First-principles data

Task: estimate the PET-OMat-S (machine-learned potential) result for trigonal PtCo2Pd [P3m1].
Answer: elastic constant C44 57.32 GPa, Poisson's ratio from the Hill-averaged bulk and shear moduli 0.324, longitudinal sound velocity vl (polycrystalline) 4.811 km s⁻¹, vt (polycrystal) 2.453 km s⁻¹ and Debye temperature from elastic constants 344.1 K

Q: What does DFT-PBEsol give for triclinic CsRbSb2O5 [P1]?
A: The E_form is -1.6 eV per atom.

Task: estimate the PET-OMat-S (machine-learned potential) result for HfTiVN4 [Cmc21].
Answer: V/N 10 Å^3/atom

Task: estimate the r2SCAN+rVV10 result for monoclinic SiMnSe4 [C2/m] (+0.5% biaxial strain parallel to (100)).
Answer: D(E) averaged from about 0.2 eV below to about 0.2 eV above EF 0.129 states/eV per atom, spin polarisation in the vicinity of the Fermi level 23.78 %, largest atomic spin magnetic moment 3.270 μB, total energy per atom referenced to zero strain 0.431 meV atom⁻¹ and average in-plane stress (tensile positive) 0.616 GPa

Q: What does MGGAC give for rhombohedral C3H12AlN [R3m] (3 GPa) (remark: doubtful)?
A: The directional harmonic mean hole mass ⟨1/mh*⟩⁻¹ is 2.218 m0.

Task: estimate the hybrid DFT (HSE06) result for Cs2LiYI6 [Fm-3m].
Answer: calculated Eg (direct) 4.061 eV

Q: What does DFT-PBEsol give for monoclinic AlBiO3 [C2/m] (-1% biaxial strain parallel to (001))?
A: The V/N is 12 Å^3/atom.

Q: What does PET-MAD-S 1.6 (machine-learned potential) give for orthorhombic Pb3SnSe3Te [Amm2] (-1% biaxial strain parallel to (001))?
A: The total energy per atom referenced to zero strain is 1.500 meV atom⁻¹ and the average in-plane stress (tensile positive) is -0.794 GPa.

Task: estimate the SevenNet-l3i5 (machine-learned potential) result for orthorhombic Hg5ZnSe5Te [Pmm2].
Answer: E_form -0.3 eV per atom

Task: estimate the TASK result for orthorhombic BeCd3SeTe3 [Amm2].
Answer: directional harmonic mean hole mass ⟨1/mh*⟩⁻¹ 0.318 m0

Task: estimate the optPBE-vdW result for orthorhombic Fe3CoPt2Ni2 [Pmmm].
Answer: D(E) averaged from about 0.2 eV below to about 0.2 eV above EF 0.760 states/eV per atom, spin polarisation in the vicinity of the Fermi level -38.25 % and largest atomic spin magnetic moment 2.774 μB

Q: What does r2SCAN+rVV10 give for Au5Sn [R32] (-3% biaxial strain in the (0001) plane) (remark: doubtful: the k-mesh, or the interpolation on it, may be too coarse)?
A: The D(E) averaged from about 0.2 eV below to about 0.2 eV above EF is 0.284 states/eV per atom.